Calculated properties

a shorted capacitor of wurtzite Zn0.67Mg0.33O (0001) between Al-ended RhAl(001) electrodes, 8 cation planes thick, ordered alloy with zigzag chains of the rarer cation, CsCl-type RhAl strained to fit the film, single domain, planes counted from the interface that the polarization points away from by r2SCAN+rVV10 (remark: not checked against measurements; the electrode is strained by up to 5.8%; an interface reacted) => cation–anion polar displacement along the film normal in cation plane 1 0.67 angstrom, cation–anion polar displacement along the film normal in cation plane 2 0.66 angstrom, cation–anion polar displacement along the film normal in cation plane 3 0.64 angstrom, cation–anion polar displacement along the film normal in cation plane 4 0.63 angstrom, cation–anion polar displacement along the film normal in cation plane 5 0.62 angstrom, cation–anion polar displacement along the film normal in cation plane 6 0.61 angstrom
reaction Ru(chd)(CO)3* + O* → Ru(CO)3* + cyclo[CH(O)CH2CH2CHCHCH]* on Ru(10-15), chd: 1,3-cyclohexadiene by harmonic transition-state theory on RPBE//rev-vdW-DF2 (remark: the barrier may be far too high, as the path may not begin at the reactant's lowest pose; only an estimate, as no saddle converged) => lg(kf/s⁻¹) at 200 °C, site-normalised, unit coverages -19.9, lg(kf/s⁻¹) at 300 °C, site-normalised, unit coverages -13.9, lg(kf/s⁻¹) at 400 °C, site-normalised, unit coverages -9.6
gaseous GeH3(OH), name: hydroxygermane by binary-encounter-Bethe (BEB) theory on G0W0 levels//ωB97X-D3(BJ) (remark: not checked against measurements) => electron collisional ionisation rate coefficient in a Maxwellian plasma with kT_e = 2 eV 9.4e-17 m³/s, electron collisional ionisation rate coefficient in a Maxwellian plasma with kT_e = 3 eV 9.8e-16 m³/s, electron collisional ionisation rate coefficient in a Maxwellian plasma with kT_e = 5 eV 7.5e-15 m³/s, electron collisional ionisation rate coefficient in a Maxwellian plasma with kT_e = 10 eV 4.3e-14 m³/s
vanadium aluminum carbide (P63/mmc, no. 194), Ge_i by PBEsol on r2SCAN geometries (remark: not checked against measurements) => Ge defect formation energy (reference: elemental bulk Ge) 3.37 eV